First-principles data

amorphous In3GaZn2O8 with an amorphous HfO2 overlayer, In atom (bonded to 5 O at 2.04 to 2.34 Å; 2.2 Å from the defect's centre; 3.1 Å into the amorphous In3GaZn2O8 from the interface) at an O vacancy (charge +2; 4.0 Å into the amorphous In3GaZn2O8 from the interface) in a stack
functional: r²SCAN ΔSCF on HSE06 geometries
remark: atoms' shifts narrowly missed their lab check; one small model of the interface; atoms move off their sites; the defect has rebonded away from its first site
core-level In 3d binding-energy shift (relative to the same atom without the defect): 0.48 eV